First-principles data

* reaction Pt(MeCp)(CH2)(CH3)2* → Pt(MeCp)(CH3)2* + CH2* on Pt(111): optB88-vdW//rev-vdW-DF2 (remark: the same calculation in rev-vdW-DF2 missed its lab check) intrinsic activation energy of the surface step, from the adsorbed reactant 0.28 eV
* reaction Sc(CH3NCH2)(N(CH3)2)* → Sc(N(CH3)2)* + CH3NCH2* on Al/Sc-terminated Al3Sc(111): rev-vdW-DF2 (remark: this method missed its lab check) intrinsic activation energy of the surface step, from the adsorbed reactant 1.00 eV
* reaction ring-C6* → chain-C6* on Co/Si-terminated CoSi(100), chain-C6: a chain of bare carbon atoms, ring-C6: a ring of bare carbon atoms: rev-vdW-DF2 (remark: this method missed its lab check; the surface itself rearranges; the barrier may be too low, as DFT didn't follow the whole path) intrinsic activation energy of the surface step, from the adsorbed reactant 0.57 eV
* the reaction Mo(OH)Cl4* → MoOCl4* + H* on Mo/Si-terminated tetragonal MoSi2(110): rev-vdW-DF2 (remark: this method missed its lab check) intrinsic activation energy of the surface step, from the adsorbed reactant 1.31 eV
* surface reaction SiCl$_3$I_ads → SiCl$_2$I_ads + Cl_ads on NiSi(111), Ni/Si termination: optB88-vdW//rev-vdW-DF2 (remark: the same calculation in rev-vdW-DF2 missed its lab check) intrinsic activation energy of the surface step, from the adsorbed reactant 0.70 eV, transition-state energy referenced to the vapor-phase reactant 0.03 eV
* CN_ad → C$_{ad}$ + N_ad on the (110) surface of W: r²SCAN+rVV10//rev-vdW-DF2 (remark: the same calculation in rev-vdW-DF2 missed its lab check) intrinsic activation energy of the surface step, from the adsorbed reactant 1.57 eV
* the reaction Al(CH3CH(CH2)CH3)2(acac)* → Al(CH3CH(CH2)CH3)2* + acac* on Al/Rh-terminated RhAl(110), acac: acetylacetonate: r²SCAN+rVV10//rev-vdW-DF2 (remark: the same calculation in rev-vdW-DF2 missed its lab check; the barrier may be too low, as DFT didn't follow the whole path; DFT didn't follow the whole path) intrinsic activation energy of the surface step, from the adsorbed reactant 1.19 eV, transition-state energy referenced to the vapor-phase reactant -0.94 eV
* the reaction Ni(CH2CHCH2)(Cp)* → Ni(cyclo[CCHCHCHCH])(CH2CHCH2)* + H* on Al/Ni-terminated NiAl(110) precovered with 2.1 CH2CHCH2 per nm², 0.94 nm² cell: rev-vdW-DF2 (remark: this method missed its lab check on clean surfaces' barriers) intrinsic activation energy of the surface step, from the adsorbed reactant 1.19 eV, transition-state energy referenced to the vapor-phase reactant 0.48 eV, ΔE$_{TS}$ relative to the clean surface (gas-phase reference for both) 0.29 eV
* the reaction BHOC(CH3)(CHC(CH3)(O))* → acac* + BH* on Mo(111), acac: acetylacetonate: rev-vdW-DF2 (remark: this method missed its lab check; the barrier may be too low, as DFT didn't follow the whole path) intrinsic activation energy of the surface step, from the adsorbed reactant 0.69 eV
* the reaction cyclo[C(CHC)CH(O)CHCHCHCH]* → cyclo[C(CHC)CH(O)CHCCHCH]* + H* on Ru(10-11): RPBE//rev-vdW-DF2 intrinsic activation energy of the surface step, from the adsorbed reactant 0.62 eV
* reaction MeCpH* → (MeCp)* + H* on Si-terminated PtSi(011) (axes b < a < c), MeCpH: 1-methylcyclopentadiene: rev-vdW-DF2 (remark: this method missed its lab check) intrinsic activation energy of the surface step, from the adsorbed reactant 1.29 eV, transition-state energy referenced to the vapor-phase reactant -0.88 eV
* dissociation of adsorbed CH$_3$CH$_2$CHC into adsorbed CH$_3$CHCHC and H on Ni(111): RPBE//rev-vdW-DF2 intrinsic activation energy of the surface step, from the adsorbed reactant 1.05 eV
* Hf(NH)I(ad) → Hf(HI)N(ad) on HfN(100) (Hf/N-terminated): optB88-vdW//rev-vdW-DF2 (remark: the same calculation in rev-vdW-DF2 missed its lab check; the program warned about an electronic state) intrinsic activation energy of the surface step, from the adsorbed reactant 3.38 eV
* reaction Rh(acac)(CO)2* → Rh(acac)(CO)* + CO* on Rh(111) precovered with 5.1 O per nm², 1.57 nm² cell, acac: acetylacetonate: r²SCAN+rVV10//rev-vdW-DF2 (remark: the same calculation in rev-vdW-DF2 missed its lab check on clean surfaces' barriers; the slab's lower magnetic state isn't used) intrinsic activation energy of the surface step, from the adsorbed reactant 0.50 eV, transition-state energy referenced to the vapor-phase reactant -2.71 eV, ΔE$_{TS}$ relative to the clean surface (gas-phase reference for both) 1.01 eV
* reaction CCCC* → 2 C2* on Al-terminated γ-TiAl(110): r²SCAN+rVV10//rev-vdW-DF2 (remark: the same calculation in rev-vdW-DF2 missed its lab check; the slab's lower magnetic state isn't used) intrinsic activation energy of the surface step, from the adsorbed reactant 0.84 eV
* SiCl$_2$N(CH$_3$)$_2$(ads) → SiClN(CH$_3$)$_2$(ads) + Cl(ads) on Si-terminated tetragonal WSi$_2$(112): rev-vdW-DF2 (remark: this method missed its lab check) intrinsic activation energy of the surface step, from the adsorbed reactant 0.23 eV